First-principles data

α-cristobalite SiO2(101) with a single-silanol density of 4.9 nm⁻², band of the torsion of OH bonded to Si (mixed with the rock of CH3 bonded to N; one mode per cell) at the reacting site after the step Hf-O-H* + Zr(NMe2)4 → Hf-O-Zr(NMe2)3* + HNMe2 (earlier: HfCl4 binds at O-H and loses Cl as HCl, then H2O replaces the grafted group's Cl with OH, releasing HCl (three times)), 1.6 nm² supercell / r2SCAN+rVV10 (remark: such values missed their lab check in r2SCAN+rVV10; the product may have lower forms) / harmonic wavenumber 1197 cm-1